B for Si in plane 2 (site 1, with 4 Si as neighbours) at a contact of amorphous Ti0.50Si0.50 on Si, sample 23 | HSE06+SOC | energy change on segregation from the bulk -0.877 eV | ΔΦ_Bn 0.228 eV
substitutional tin impurity at the Si₀.₅Ge₀.₅/amorphous Ti₀.₃₃(Si,Ge)0.67 junction (sample 4, atomic plane 2, germanium site 4, adjacent to 1 titanium, 3 germanium and 1 silicon atoms) | r²SCAN (VASP, relaxed) | energy change on segregation from the bulk -0.0111 eV | ΔΦ_Bn -0.0131 eV | volume increase due to the dopant 6.19 Å^3
silicon contacted by amorphous Ti₀.₅₀Si₀.₅₀ (sample 14) with P in place of Si at site 1 of plane 5 (4 neighboring Si atoms) | r²SCAN (VASP, relaxed) | energy change on segregation from the bulk -0.33 eV | ΔΦ_Bn -0.718 eV | volume increase due to the dopant -1.74 Å^3
silicon contacted by amorphous Ti₀.₅₀Si₀.₅₀ (sample 10) with In in place of Si at site 1 of plane 5 (4 neighboring Si atoms) | HSE06+SOC | energy change on segregation from the bulk -0.487 eV | ΔΦ_Bn 1.00 eV
silicon contacted by amorphous Ti₀.₅₀Si₀.₅₀ (sample 1) with Se in place of Si at site 2 of plane 3 (4 neighboring Si atoms) | r²SCAN (our DFT code, unrelaxed) | energy change on segregation from the bulk -0.454 eV | ΔΦ_Bn -0.361 eV
wide sample 6 of the contact of amorphous Ti₀.₅₀(Si,Ge)0.50 on Si₀.₅Ge₀.₅ with Ge replaced by Sb at plane 4, site 6 (2 Ge and 2 Si neighbours) | r²SCAN (VASP, relaxed) | energy change on segregation from the bulk -0.687 eV | ΔΦ_Bn -0.441 eV | volume increase due to the dopant 7.79 Å^3
Sn_Si defect coordinated to 1 Hf and 4 Si at site 1 in plane 2 of Si/a-Hf₀.₅₀Si₀.₅₀ junction sample 3 | r²SCAN (VASP, relaxed, k points: 4, spin orbit: False) | energy change on segregation from the bulk 0.00298 eV | ΔΦ_Bn 0.0108 eV | volume increase due to the dopant 9.93 Å^3
silicon contacted by amorphous Ti₀.₅₀Si₀.₅₀ (sample 11) with Ga in place of Si at site 1 of plane 3 (4 neighboring Si atoms) | r²SCAN (VASP, relaxed) | energy change on segregation from the bulk -0.673 eV | ΔΦ_Bn 0.226 eV | volume increase due to the dopant -0.156 Å^3
B in a void of the film (site 3, with 1 Ti, 2 Ge and 1 Si as neighbours) at a contact of amorphous Ti0.50(Si,Ge)0.50 on Si0.5Ge0.5, sample 4 | PET-MAD (a learned potential, unrelaxed) | energy change on segregation from the bulk 0.525 eV
silicon contacted by amorphous Ti₀.₅₀Si₀.₅₀ (sample 11) with Sb in place of Si at site 1 of plane 4 (4 neighboring Si atoms) | r²SCAN (VASP, relaxed, k points: 4, spin orbit: False) | energy change on segregation from the bulk 0.12 eV | ΔΦ_Bn -0.425 eV | volume increase due to the dopant 8.29 Å^3
P for Si in plane 1 (site 3, with 1 Ti, 1 Ge and 2 Si as neighbours) at a contact of amorphous Ti0.50(Si,Ge)0.50 on Si0.5Ge0.5, sample 1 | r²SCAN (VASP, relaxed) | energy change on segregation from the bulk -0.943 eV | ΔΦ_Bn -0.295 eV | volume increase due to the dopant -0.751 Å^3
As_Si defect coordinated to 4 Ti and 2 Si at site 3 in plane 1 of Si/a-Ti₀.₅₀Si₀.₅₀ junction sample 14 | HSE06+SOC | energy change on segregation from the bulk -0.88 eV | ΔΦ_Bn -0.0475 eV
Se for Ge in the film (site 2, with 3 Ti, 2 Ge and 1 Si as neighbours) at a contact of amorphous Ti0.50(Si,Ge)0.50 on Si0.5Ge0.5, sample 23 | r²SCAN (VASP, relaxed) | energy change on segregation from the bulk -2.01 eV | ΔΦ_Bn -0.0226 eV | volume increase due to the dopant -1.01 Å^3
As_Ge in the film at the a-Ti₀.₅₀Ge₀.₅₀/Ge interface (sample 2, site 6, neighbors: 4 Ti, 3 Ge) | PET-MAD (a learned potential, unrelaxed) | energy change on segregation from the bulk -0.835 eV
S for Ge in plane 1 (site 4, with 2 Ti, 2 Ge and 1 Si as neighbours) at a contact of amorphous Ti0.33(Si,Ge)0.67 on Si0.5Ge0.5, sample 2 | PET-MAD (a learned potential, unrelaxed) | energy change on segregation from the bulk -1.27 eV
Sn_Si defect coordinated to 3 Ti and 3 Si at site 4 in plane 2 of Si/a-Ti₀.₅₀Si₀.₅₀ junction sample 16 | HSE06+SOC | energy change on segregation from the bulk -0.702 eV | ΔΦ_Bn -0.0313 eV
P_Si defect coordinated to 1 Ni and 4 Si at site 4 in plane 2 of Si/a-Ni₀.₅₀Si₀.₅₀ junction sample 2 | PET-MAD (a learned potential, unrelaxed) | energy change on segregation from the bulk -0.153 eV
Al_Si defect coordinated to 3 Ti and 4 Si at site 2 in plane 1 of Si/a-Ti₀.₆₂Si₀.₃₈ junction sample 2 | r²SCAN (VASP, relaxed) | energy change on segregation from the bulk -1.69 eV | ΔΦ_Bn 0.108 eV | volume increase due to the dopant 2.98 Å^3
substitutional carbon impurity at the Si₀.₅Ge₀.₅/amorphous Ti₀.₃₃(Si,Ge)0.67 junction (sample 2, atomic plane 1, germanium site 3, adjacent to 1 titanium, 2 germanium and 1 silicon atoms) | r²SCAN (VASP, relaxed) | energy change on segregation from the bulk 0.535 eV | ΔΦ_Bn 0.00731 eV | volume increase due to the dopant -6.86 Å^3
silicon contacted by amorphous Y₀.₃₃Si₀.₆₇ (sample 2) with Sb in place of Si at site 1 of plane 2 (4 neighboring Si atoms) | r²SCAN (VASP, relaxed) | energy change on segregation from the bulk -0.681 eV | ΔΦ_Bn -0.440 eV | volume increase due to the dopant 8.95 Å^3
Al for Si in plane 4 (site 1, with 4 Si as neighbours) at a contact of amorphous Mo0.33Si0.67 on Si, sample 3 | PET-MAD (a learned potential, unrelaxed) | energy change on segregation from the bulk 0.271 eV
S_Si in the film at the a-Ti₀.₅₀Si₀.₅₀/Si interface (sample 3, site 5, neighbors: 8 Ti, 1 Si) | PET-MAD (a learned potential, unrelaxed) | energy change on segregation from the bulk -1.85 eV
silicon contacted by amorphous Hf₀.₅₀Si₀.₅₀ (sample 4) with In in place of Si at site 3 of plane 3 (4 neighboring Si atoms) | PET-MAD (a learned potential, unrelaxed) | energy change on segregation from the bulk -0.222 eV
interstitial Ga in the amorphous film of an a-Ti₀.₅₀(Si,Ge)0.50/Si₀.₅Ge₀.₅ contact (site 3, 2 Ge and 2 Si neighbors, sample 11) | r²SCAN (VASP, relaxed) | energy change on segregation from the bulk -0.0887 eV | ΔΦ_Bn -0.0336 eV | volume increase due to the dopant 0.0137 Å^3
silicon contacted by amorphous Co₀.₅₀Si₀.₅₀ (sample 2) with Se in place of Si at site 1 of plane 4 (4 neighboring Si atoms) | r²SCAN (VASP, relaxed) | energy change on segregation from the bulk -0.841 eV | ΔΦ_Bn -1.25 eV | volume increase due to the dopant 3.14 Å^3
silicon contacted by amorphous Ni₀.₅₀Si₀.₅₀ (sample 2) with Sn in place of Si at site 1 of plane 4 (4 neighboring Si atoms) | r²SCAN (VASP, relaxed) | energy change on segregation from the bulk 0.173 eV | ΔΦ_Bn -0.0303 eV | volume increase due to the dopant 7.84 Å^3
C_Si in the film at the a-Ti₀.₅₀Si₀.₅₀/Si interface (sample 4, site 1, neighbors: 1 Ti, 3 Si) | PET-MAD (a learned potential, unrelaxed) | energy change on segregation from the bulk -0.35 eV
arsenic dopant occupying germanium site 1, surrounded by 1 Ti, 3 Ge and 1 Si, in the film of an a-Ti₀.₅₀(Si,Ge)0.50-on-Si₀.₅Ge₀.₅ contact (sample 1) | r²SCAN (VASP, relaxed) | energy change on segregation from the bulk -0.582 eV | ΔΦ_Bn -0.128 eV | volume increase due to the dopant 3.57 Å^3
C_Ge in the film at the a-Ni₀.₅₀Ge₀.₅₀/Ge interface (sample 1, site 2, neighbors: 1 Ni, 4 Ge) | PET-MAD (a learned potential, unrelaxed) | energy change on segregation from the bulk 0.34 eV
silicon contacted by amorphous Ni₀.₅₀Si₀.₅₀ (sample 3) with Se in place of Si at site 1 of plane 1 (4 neighboring Si atoms) | r²SCAN (VASP, unrelaxed) | energy change on segregation from the bulk -1.40 eV | ΔΦ_Bn -0.789 eV
silicon contacted by amorphous Ni₀.₅₀Si₀.₅₀ (sample 1) with Sb in place of Si at site 1 of plane 3 (4 neighboring Si atoms) | HSE06 (our DFT code, unrelaxed) | energy change on segregation from the bulk -0.543 eV | ΔΦ_Bn -0.731 eV
Al for Si in plane 2 (site 3, with 4 Si as neighbours) at a contact of amorphous Ni0.50Si0.50 on Si, sample 4 | PET-MAD (a learned potential, unrelaxed) | energy change on segregation from the bulk 0.158 eV